DFT results

Within DFT (PBEsol), monoclinic AlNbO4 (C2/m) (+1.6% uniaxial strain along [010], other dimensions held) (remark: doubtful) is found to have a hole conductivity effective mass (directional harmonic mean) of 2.948 m_0.
Within rVV10, rhombohedral Ge₆H₁₂N₃OP (R3m) is found to have a hole conductivity effective mass (directional harmonic mean) of 4.436 m_0, a G_VRH of 5.73 GPa, a Hill Young's modulus E_H of 14.99 GPa, an elastic constant C11 of 19.14 GPa and an elastic constant C12 of 7.77 GPa.
Within rev-vdW-DF2, trigonal HfSnS₄ (P3̄m1) is found to have a hole conductivity effective mass (directional harmonic mean) of 0.894 m_0.
Within GLLB-SC, α-cristobalite silicon dioxide is found to have a hole conductivity effective mass (directional harmonic mean) of 2.372 m_0.
monoclinic PbCd₃S₄ (Pm) (+0.75% biaxial strain in the (001) plane) was studied in LAK, where its hole conductivity effective mass (directional harmonic mean) equals 0.915 m_0, its strain energy E_s equals 0.606 meV atom⁻¹ and its mean biaxial stress (tension positive) equals 0.470 GPa.
tetragonal HfO₂ (hafnia) (P4₂/nmc) (+0.8% uniaxial strain along [110]) was studied in GLLB-SC (remark: doubtful), where its hole conductivity effective mass (directional harmonic mean) equals 1.839 m_0.
Within r²SCAN+D3(BJ), monoclinic As₂SeSBr₂ (Pm) is found to have a hole conductivity effective mass (directional harmonic mean) of 1.128 m_0.
orthorhombic BaSnS₃ (Cmcm) was studied in HLE17 (remark: doubtful: the gap is so narrow that the bands may be inverted), where its hole conductivity effective mass (directional harmonic mean) equals 0.679 m_0.